First-principles data

With DFT-r2SCAN, we obtain for interstitial H in amorphous In-Ga-Zn-O with an In:Ga:Zn atomic ratio of 3:2:1 (charge -1, as a hydroxyl whose O is bonded to In at 2.14 Å, In at 2.20 Å, with the next O 1.53 Å from H) (remark: a learned potential made the glass; this method's wavenumbers just missed their lab check) an O-H stretching frequency in the harmonic approximation of 2958 cm-1, a r(O–H) of 1.001 Å and a Bader charge on H of 0.60 e.